Simulation summary

pristine Mo(110), NH3 adsorbed, lateral cell area 1.12 nm², under 10 Pa of gas
functional: transition-state theory on rev-vdW-DF2//r2SCAN+rVV10
remark: this method missed its lab check on desorption
log10 θeq of the intact molecule at 250 °C, neglecting reactions: -0.9

hexagonal GeO2, Ru at the Ge position (Ru(Ge))
functional: hybrid DFT (HSE06)
zero-phonon line energy E_ZPL for capture of an electron by the defect with charge +1: 3.06 eV
relaxation energy E_rel (electron capture, initial charge +1): 0.99 eV
average phonon energy ⟨ħω⟩ for electron trapping at a defect of charge +1: 93 meV
lower bound on the HR factor for electron capture at charge +1: 10.7
classical NMP barrier (e⁻ capture, initial charge state +1): 1.08 eV
emission peak energy for radiative electron capture in charge state +1: 2.07 eV

interstitial O at the Σ27 35.4° asymmetric GB (1 -4 1)/(-11 -4 5) in fcc Cu, position 3 in the MLIP stability order of 91 sites (most stable = 1), coverage of 1.23 solute atoms per nm²
functional: PBEsol + Landauer transport
remark: the same calculation in r2SCAN missed its lab check on pure metals' clean boundaries
impurity-induced excess boundary resistance (resistance × area): 0.15 fΩ m²
area-specific resistance: 0.318 fΩ m²
mean electron reflectivity: 26.5 %
area-normalized Landauer conductance: 0.8331 ×10¹⁵ S/m²

hydrogen transfer from adsorbed NH3 to the Si-terminated TiSi(210) surface (b < c < a setting) to form adsorbed NH2
functional: harmonic transition-state theory on RPBE//rev-vdW-DF2
log10 of the rate constant of the forward reaction in s⁻¹ at 200 °C: 0.3
log10 of the rate constant of the forward reaction in s⁻¹ at 300 °C: 2.4
log10 of the rate constant of the forward reaction in s⁻¹ at 400 °C: 4.0
common logarithm of the rate constant of the back reaction in s⁻¹ per site, at 300 °C and unit coverages: 6.3
log10 of the reactive sticking probability at 300 °C: -6.9

CoSi2 (space group Fm-3m), fluorite-type structure, in compression along [110], other stresses relaxed
functional: DFT (r2SCAN)
σ_true (compression positive) at compressive strain ε = 0.8%: 1.66 GPa
σ_true (compression positive) at compressive strain ε = 2%: 3.94 GPa
σ_true (compression positive) at compressive strain ε = 4%: 6.73 GPa

gas-phase reaction WCl5(NHMe2) → WCl5 + HNMe2
functional: a collision-limit estimate on CCSD(T)//PBE0-D3(BJ)
remark: not checked against measurements; spin-orbit coupling is treated only roughly
upper-bound log10 k(p→∞) at 200 °C, with k in s⁻¹: 4.0
upper-bound log10 k(p→∞) at 300 °C, with k in s⁻¹: 6.5
upper-bound log10 k(p→∞) at 400 °C, with k in s⁻¹: 8.2

gaseous GeH2(CO), name: carbonyldihydridogermanium
functional: B2GP-PLYP-D3(BJ)//ωB97X-D3(BJ)
remark: not checked against measurements
first vertical ionization energy: 9.01 eV
adiabatic ionization energy (AIE): 8.44 eV
EA_ad: 0.55 eV
VDE of the anion: 1.21 eV

CuAl2 (space group I4/mcm), Ge migration by the vacancy mechanism, on Al's site, paired with a vacancy of Al
functional: DFT (r2SCAN)
Bader charge on Ge at the saddle point: -1.04 e
magnetic moment of Ge at the transition state: 0.0 Bohr magnetons
relaxation volume at the saddle point: 1.6 Å³
minimum Ge-Cu distance at the transition state: 2.33 Å
minimum Ge-Al distance at the transition state: 2.50 Å